Calculated properties

[r2SCAN+rVV10] TiS3 (space group P21/m), Co substituting for Ti, 1 in 8: energy of substitution = 4.94 eV
[DFT-r2SCAN] Ca8BiSb5 (space group I-4), Al-on-Sb substitution (site 1 of 2), 1/10 substitution: energy of substitution = 2.05 eV
[DFT-PBEsol] KIO3 (space group R3c), Cd-on-K substitution, 1/6 substitution: energy of substitution = 3.43 eV
[MS1] SrCaS2O8 (space group P-3m1), F-on-O substitution (1-fold site), 1/24 substitution (remark: doubtful: it includes the strain energy of another functional's geometry): energy of substitution = 1.52 eV
[DFT-HSE06] HfZrTi2N4 (space group R-3m), Nb-on-Hf substitution, 1/4 substitution (remark: doubtful: it includes the strain energy of another functional's geometry): energy of substitution = 1.23 eV
[DFT-r2SCAN] LiCa2NSe (space group P4/mmm), Ge substituting for N, 1 in 8: energy of substitution = 4.22 eV
[BLYP] Ba5La3S8 (space group R-3m), Se-on-S substitution (next to 4 Ba and 2 La), 1/16 substitution (remark: doubtful: it includes the strain energy of another functional's geometry): energy of substitution = 0.27 eV
[DFT (LDA)] InGaAl2P4 (space group I-42m), Sn-on-Al substitution, 1/16 substitution (remark: doubtful: it includes the strain energy of another functional's geometry): energy of substitution = 2.01 eV
[DFT-HSE06] MgCdZn2S4 (space group I-42m), Cl substituting for S, 1 in 20: energy of substitution = 1.63 eV
[DFT-PBEsol] rocksalt InAs, Bi-on-As substitution, 1/16 substitution: energy of substitution = 0.39 eV
[DFT-r2SCAN] Ti4As3 (space group I-43d), Ga-on-As substitution, 1/12 substitution: energy of substitution = 1.03 eV
[DFT-PBEsol] ilmenite-type ZnGeO3 (space group R-3), Te-on-Zn substitution, 1/8 substitution: energy of substitution = 5.30 eV